According to HSE06, a phosphorus dopant on an aluminum site (P$_{Al}$) in ordered In$_{0.75}$Al$_{0.25}$As (#215) (an ordered alloy) has a highest stable charge of 2 e and a lowest stable charge of 0.00 e.

At the r2SCAN-D4//ωB97X-D3(BJ) level, gaseous Ir(Me-amd)2⁺ (singlet, cation of: bis(N,N'-dimethylacetamidinato)iridium) (remark: a ground state's spin is unsure) shows an electronic energy of the triplet relative to the singlet of 0.24 eV.

According to HSE06 (partly with r2SCAN force constants) + T-matrix and Boltzmann transport, a cadmium dopant on an aluminum site (Cd$_{Al}$) in alpha-Al$_{2}$O$_{3}$ (#167) (charge -1, no free-carrier scattering, 1e20 defects/cm³, averaged over directions) (remark: the same calculation in r2SCAN missed its lab check on dopants that give free carriers; the defect's scattering is probably a little low; may not be converged in the phonon mesh) has a lattice thermal conductivity at 200 K of 42.5 W/(m K), a lattice thermal conductivity at 400 K of 20.1 W/(m K) and a lattice thermal conductivity at 600 K of 13.8 W/(m K).

At the rev-vdW-DF2 level, the reaction Ru(cymene)(tmm)* → Ru(cymene)* + tmm* on Ru(0001) precovered with 10.1 H per nm² (1.59 nm² cell, cymene: p-cymene, tmm: trimethylenemethane) (remark: this method missed its lab check on clean surfaces' barriers; the search may have missed a lower arrangement of the layer; the path may rise further; any barrier to entering the layer is left out; only an estimate, as no saddle converged) shows an energy of the transition state relative to the gas-phase reactant of -1.17 eV.